| formula | system | method | remark | mean Born effective charge of La [e] | mean Born effective charge of Hf [e] | mean Born effective charge of O [e] |
|---|---|---|---|---|---|---|
| La-doped tetragonal (P42/nmc) HfO2 with La on 6.25% of cation sites and compensating vacancies on 1.56% of O sites | polar-phase (111) in-plane lattice, ε∥ = 0%, this phase in its lowest-energy epitaxial orientation, single quasirandom Hf30La2O63 supercell | r2SCAN+rVV10 | the tetragonal cell is distorted, and is tetragonal only on average | 4.22 | 5.21 | -2.61 |